Calculated properties

## Al2TeO6 (P-31m)
r2SCAN+rVV10 results
formation enthalpy: -2.37 eV/atom

## LaRh₃Si₂ (Imma)
r2SCAN results
formation enthalpy: -1.12 eV/atom

## Ba₂Mg₄Bi₃Sb (P3m1)
HSE06 results
formation enthalpy: -0.81 eV/atom

## InTaN₂ (P6̄m2)
r2SCAN results
formation enthalpy: -0.53 eV/atom

## Ba₂Ir (I4/mcm)
PBE results
formation enthalpy: -0.01 eV/atom

## Rh₂Ir₂Be₃ (I4/mmm)
r2SCAN results
formation enthalpy: -0.50 eV/atom

## SrSc4TiRu4 (P4/nmm)
r2SCAN results
formation enthalpy: -0.52 eV/atom

## LaNi4Zn (F-43m)
r2SCAN results
formation enthalpy: -0.23 eV/atom